Calculated properties

| formula | case | theory | remark | Ti 2p3/2 core-level binding energy (CLBE, Fermi-level reference, aligned to one measured peak) [eV] |
|---|---|---|---|---|
| bare TiN(100) | surface Ti atom (bonded to 5 N, and to Si of the adsorbate; 0.1 Å below the adsorbate-free surface's top heavy atom) beside reacted SiBr4 (split into Br3Si (on Ti) and Br (on Ti)), coverage 0.86 per nm² | r2SCAN ΔSCF on r2SCAN+rVV10 geometries | its lab check passed, but had no case like this; its calibration, in a metal, may not carry over; other products may be lower | 454.79 |